Calculated properties

With rigid-ion Morse (force field), we obtain for SnNi4SiO8 (No. 216) an atomic volume of 10.5 Å³/atom. Calculations on a Ru_Al center in D03 AlCu3 (1 in 8) with PET-MAD-S 1.6 (machine-learned potential) yield a substitution energy E_sub of 2.18 eV.